DFT results

Crystal & Symmetry & Case & Method & Remark & Engineering shear strain γ_m corresponding to the stress maximum [%] \\
\hline
niobium trialuminide & #139 & D0₂₂, ideal shear in the (001)[110] system, relaxed (other stresses zero) & DFT (PBEsol) & not checked against measurements; in r2SCAN an instability sets in before the peak & 24.5 \\